At the r2SCAN+rVV10 level, one Xe atom in low-density a-SiO2 (at the transition state in the bottleneck of one simulation cell, within a ring of 10 Si and 10 O, centered 2.88 Å from the nearest atom of the unperturbed glass, shortest contact Xe···O 3.08 Å) (remark: the glass is a bond-switching model; the top is approximate, as no saddle converged) shows a xenon partial charge from Bader analysis of 0.04 e, a largest single-atom displacement of the glass network of 0.42 Å and a strain energy E_strain of the host glass of 0.16 eV.

At the PBEsol (partly with r2SCAN force constants) + T-matrix and Boltzmann transport level, substitutional chromium on the gallium site (Cr_Ga) in β-Ga2O3 (Ga(oct) site, charge-neutral, spin S = 3/2, N_def = 1×10²⁶ m⁻³) (remark: the same calculation in r2SCAN missed its lab check; leaves out scattering by the defect's spin or reorientation) shows an average inverse relaxation time for phonon-defect scattering at 1.5 THz (force-constant change ΔK only) of 0.16 ns⁻¹, an average inverse relaxation time for phonon-defect scattering at 2 THz (force-constant change ΔK only) of 0.70 ns⁻¹, an average inverse relaxation time for phonon-defect scattering at 3 THz (force-constant change ΔK only) of 2.9 ns⁻¹, an average inverse relaxation time for phonon-defect scattering at 4 THz (force-constant change ΔK only) of 15 ns⁻¹ and an average inverse relaxation time for phonon-defect scattering at 6 THz (force-constant change ΔK only) of 19 ns⁻¹.

According to r2SCAN meta-GGA, an Ag substitutional on N in NW in Pm3̄m (remark: not checked against measurements) has a heat of solution of silver (references: bulk Ag, N2) of 5.45 eV.

According to r2SCAN+rVV10, the reaction AsH3(g) → AsH2* + H* (dissociative adsorption) at the two atoms of one dimer (bare Si and bare Si) on clean Si(001)-2×1, with one Sn atom in the nearest like top site that isn't bonded to the site (2.36 nm² cell) has a TS distance between the As and Si atoms that become bonded of 2.41 Å, a TS distance between the H and Si atoms that become bonded of 2.15 Å, a d(As–H) at the TS (bond cleaved) of 1.64 Å and a lower bound on the magnitude of the imaginary frequency at the transition state of 852 cm^-1.

At the DD-PBE0 on HSE06 geometries level, a fluorine–vacancy defect pair (F_O–V_Al) in sapphire (Al2O3) (charge -1, spin 1/2, about C1 symmetry, nucleus: Al with 6 O at 1.83 to 1.99 Å, 1.93 Å from the atom with the most spin) shows a ²⁷Al C_Q of 3.14 MHz and a site spin magnetisation (Voronoi-cell integration) of -0.007 electrons.

According to rev-vdW-DF2, the ligand detachment step Al(N(CH3)2)(a) → Al(a) + N(CH3)2(a) on the Mo(111) slab has an aluminum-nitrogen distance in the activated complex (bond being broken) of 2.64 Å, a magnitude of the imaginary vibrational wavenumber at the saddle point, slab kept rigid of 126 cm^-1, a Q_ads^TS (Bader, net) of 0.07 e and a zero-point energy contribution to the forward activation barrier of -0.04 eV.

At the PBE0-D3(BJ)//ωB97X-D3(BJ) level, the gas-phase dissociative electron attachment e⁻ + OsO3F2 → OsO3F + F⁻ (remark: not checked against measurements) shows a thermochemical onset at 0 K of -0.29 eV.

At the HSE06 hybrid DFT level, a bismuth–vacancy defect pair (Bi_Si–V_Si) in Si (total magnetic moment 1 μB for q = 0 and 2 μB for q = -1) (remark: the spin is unsure; may be a broken-symmetry spin state; such barriers missed their lab check, and real ones can be far lower) shows a classical electron-capture energy barrier from the crossing of the configuration-coordinate curves, initial charge 0 of 0.35 eV, a nonradiative electron capture barrier in the Marcus approximation, charge state 0 before capture of 0.19 eV and a nonradiative hole capture barrier in the Marcus approximation, charge state -1 before capture of 1.02 eV.

According to harmonic transition-state theory on rev-vdW-DF2, SiClI2(a) → SiI2(a) + Cl(a) on the Si-terminated (112) face of the tetragonal polymorph of WSi2 (remark: this method missed its lab check on barriers; a pose with a barely broken bond is lower; no saddle was found on the path) has a log10 k_b (s⁻¹ per site, unit coverages) at 300 °C of 7.2.

According to transition-state theory on rev-vdW-DF2//r2SCAN+rVV10, 1-octanethiol adsorbed on bare W(110) slab (cell footprint 1.48 nm²) (remark: this method missed its lab check on desorption) has an Arrhenius E_des for intact molecular desorption at 250 °C of 2.25 eV, a base-10 logarithm of the rate constant for desorption of the intact molecule in s⁻¹ at 150 °C of -6.7, a base-10 logarithm of the rate constant for desorption of the intact molecule in s⁻¹ at 250 °C of -1.5, a base-10 logarithm of the rate constant for desorption of the intact molecule in s⁻¹ at 350 °C of 1.9 and a base-10 logarithm of the rate constant for desorption of the intact molecule in s⁻¹ at 450 °C of 4.4.

At the PBEsol on r2SCAN+rVV10 geometries level, a free-standing (101) film of 6 cation layers cut from tetragonal (P42/nmc) HfO2 (indexed on a 3.6 × 3.6 × 5.2 Å cell, bare, doped with 2 La for Hf and 1 O vacancy per 45 Å² cell, dopants in the second cation layer) (remark: not checked against measurements; the doped film is only metastable) shows a La solution energy with hexagonal La2O3 as reactant and monoclinic HfO2 as product of -0.423 eV per La and a dopant-induced shift in the vacuum-level step ΔE_vac (dopant side minus far side) of -1.26 eV.

According to LAK on r2SCAN geometries, an In atom (neighbours O at 2.05, 2.06, 2.10 and 2.15 Å; nearest metal Zn at 3.22 Å; 5.03 Å from the defect) at an O vacancy (charge +1; the missing O was bonded to 2 In and 1 Ga; nearest metals In at 1.9 Å, In at 2.1 Å, Ga at 2.3 Å, In at 3.3 Å and In at 3.7 Å) in amorphous In-Ga-Zn oxide (In:Ga:Zn = 3:1:2) (remark: a learned potential made the glass; it may ionize in a larger cell; this form is never the stable one in HSE06) has a site-projected s spin magnetisation (PAW sphere) of 0.002 electrons, a p-orbital spin population in the atom's PAW sphere of 0.001 electrons and a d-projected spin population within the atomic PAW sphere of 0.000 electrons.

At the r2SCAN meta-GGA level, a Zn atom (bonded to 4 O; 3.67 Å from the defect) at an O vacancy (charge 0; the missing O was bonded to 1 In and 3 Zn; nearest metals In at 1.5 Å, Zn at 1.7 Å, Zn at 2.4 Å, Zn at 2.4 Å and In at 3.4 Å) in amorphous In-Zn oxide (In:Zn = 1:1) (remark: not checked against measurements; a learned potential made the glass; with the core hole its sign may differ) shows a Zn 1s BE shift (initial state only) vs. mean Zn BE of the defect-free film of 0.11 eV and a defect-induced initial-state shift in the Zn 1s binding energy of the same atom of 0.05 eV.

According to r2SCAN+rVV10, F adatom on a freestanding GaTe monolayer (remark: the same atoms are lower as another defect; not checked against measurements) has a binding energy of the free neutral atom to the sheet (positive if bound) of 2.45 eV.

At the r2SCAN+rVV10//rev-vdW-DF2 level, SiBrN(CH3)2* → N(CH3)2* + SiBr* on Si-terminated NbSi2(10-12) (remark: not checked against measurements) shows a reaction energy at infinite separation of the adsorbed species of -0.42 eV.

At the LAK on r2SCAN geometries level, an O atom (bonded to 2 Ga and 2 Zn; 3.84 Å from the defect) at an O vacancy holding two H (charge +2; as one H on metal and a hydroxyl; the missing O was bonded to 3 Ga; nearest metals Ga at 1.6 Å, Ga at 2.0 Å, Ga at 2.3 Å, Zn at 3.1 Å and Ga at 3.2 Å) in amorphous gallium-zinc oxide (2:1 Ga:Zn) (remark: such values missed their lab check; a learned potential made the glass) shows a ¹⁷O C_Q of -2.24 MHz.

According to HSE06 (partly with r2SCAN force constants) + T-matrix and Boltzmann transport, a lithium interstitial (Li_i) in bixbyite In2O3 (+1 charge state, 1 × 10²⁰ defects per cm³, at 300 K within the relaxation time approximation, excluding scattering by free carriers) (remark: the same calculation in r2SCAN missed its lab check on dopants that give free carriers; the defect's scattering is probably a little low) has a frequency below which phonons contribute 50% of κ_L of 1.5 THz and a phonon mean free path at 50% cumulative thermal conductivity of 130 nm.

At the ωB97M-V//PBE0-D3(BJ) level, the gas-phase reaction Sb(NEtMe)3 → SbH(NEtMe)2 + MeN=CHMe (remark: not checked against measurements) shows an enthalpy of reaction at 298 K of 88.9 kJ mol⁻¹, a ΔG (298 K, 1 bar) of 33 kJ mol⁻¹, a ΔG (500 K, 1 bar) of -7 kJ mol⁻¹ and a ΔG (700 K, 1 bar) of -47 kJ mol⁻¹.

According to HISS, substitutional yttrium on the hafnium site (Y_Hf) in o-HfO2 in Pca21, orthorhombic (total magnetic moment 1 μB for q = 0 and 0 μB for q = -1) (remark: the same atoms are lower as another defect; the carrier changes its orbital on the way; such barriers missed their lab check, and real ones can be far lower) has a nonradiative hole capture barrier in the Marcus approximation, charge state -1 before capture of 0.02 eV.

At the LAK level, CaNi2Si2 in I4/mmm, tetragonal (at the r2SCAN equilibrium geometry) shows a ⟨v_F⟩ of 5.74 ×10⁵ m/s.

According to r2SCAN+rVV10, a cell of 8 TiO2 units in the α-PbO2 structure with 1 Ti exchanged for Sr and 2 O for F (most stable of the configurations tested, unstressed) (remark: this method missed its lab check; the α-PbO2-type cell is partly reconstructed; these methods wrongly put other TiO2 phases below rutile; the α-PbO2-type cell's phonons weren't tested) has an energy relative to rutile of -30.5 meV per formula unit.

At the PBE0-D3(BJ)//ωB97X-D3(BJ) level, the gas-phase ion-pair formation e⁻ + InMe(OSiMe3) → InMe⁺ + OSiMe3⁻ + e⁻ (remark: not checked against measurements) shows a thermochemical onset at 0 K of 7.16 eV.

According to LAK on r2SCAN geometries, an O atom (neighbours Ga at 1.81 Å (which has 3 O), Ga at 2.08 Å (5 O), In at 2.28 Å (6 O), In at 2.62 Å (6 O); 2.88 Å from the defect) at an O vacancy (charge +1; the missing O was bonded to 2 In and 1 Ga; nearest metals Ga at 1.8 Å, In at 2.2 Å, In at 2.6 Å, In at 3.2 Å and In at 3.4 Å) in amorphous In-Ga oxide (In:Ga = 2:1) (remark: a learned potential made the glass; it may ionize in a larger cell; this form is never the stable one in HSE06) has a site-projected s spin magnetisation (PAW sphere) of 0.005 electrons and a p-orbital spin population in the atom's PAW sphere of 0.057 electrons.

At the rev-vdW-DF2 level, a substitutional P atom in the top layer of Ti(0001) (remark: magnetic, but relaxed without spin) shows a height of P relative to the top atomic plane of the clean surface of 0.02 Å, a P displacement from the ideal lattice site of 0.03 Å, a nearest-neighbor P–Ti distance of 2.73 Å, a Bader charge of the phosphorus atom of -1.63 e and a max. host atom displacement of 0.16 Å.